Computed values

When La2BaF8 [#12] is calculated with r²SCAN, the occupation n_2p per F atom is 5.6 and the occupied F 2p band centre relative to the VBM is -1.46 eV.
We ran r2SCAN+U on V3ZnO7 [#62] and found that its electron DOS mass mde is 6.5 m₀, its CB effective density of states at room temperature is 4.1e+20 cm⁻³, its separation between the lowest conduction band and the next one of the same spin is 0.00 eV, its separation between the spin-up and spin-down conduction band minima is 0.58 eV, its effective hole mass is 24 m₀ and its hole density-of-states effective mass is 14 m₀.
When Ti2BaAs2 [#139] is calculated with r²SCAN, the ⟨q_Bader⟩(Ba) is 1.32 e, the ⟨q_Bader⟩(Ti) is 1.15 e and the ⟨q_Bader⟩(As) is -1.81 e.
When IrHF6 [#12] is calculated with r2SCAN+rVV10 shifted to the HSE06 gap, the n (λ = 589 nm, E at 19° to c) is 1.57, the refractive index along the b axis at 589 nm is 1.82 and the RI at 589 nm (vibration direction 47° from a) is 1.86.
We ran r2SCAN+rVV10 on KSe2Br4 [#1] and found that its electron effective mass at 12° from the b axis is 1.2 m₀, its me* at 15° from [10−1] is 4.9 m₀ and its electron mass in a direction 19° away from the perpendicular to the b–c plane is 11 m₀.
When double perovskite IrYBa2O6 is calculated with r²SCAN, the interband part of Im ε(ω) at a photon energy of 0.5 eV is 1.9, the interband part of Im ε(ω) at a photon energy of 0.75 eV is 0.31, the interband part of Im ε(ω) at a photon energy of 1 eV is 0.05, the interband part of Im ε(ω) at a photon energy of 1.25 eV is 0.00, the interband part of Im ε(ω) at a photon energy of 1.5 eV is 0.00 and the interband part of Im ε(ω) at a photon energy of 2 eV is 0.45.
We ran r2SCAN+rVV10 on Tl2H2Te [#166] and found that its occupation n_6s per Tl atom is 1.8, its occupied Tl 6s band centre relative to the VBM is -5.53 eV, its occupation n_6p per Tl atom is 1.1, its occupation n_1s per H atom is 0.9, its occupied H 1s band centre relative to the VBM is -8.06 eV and its occupation n_5s per Te atom is 1.7.
When Ca3Si4P6 [#11] is calculated with r²SCAN, the energy separation between the two highest valence bands is 0.15 eV.